We ran RPBE on interstitial O at the asymmetric 48.9° grain boundary (1 -4 0)/(-10 -2 7) (Σ51) in bcc Mo (site ranked 2 of 121 from the most stable by a learned potential, 0.81 solute atoms per nm²) (remark: not checked against measurements) and found that its segregation energy from its most stable site in bulk Mo (negative if bound) is -2.56 eV.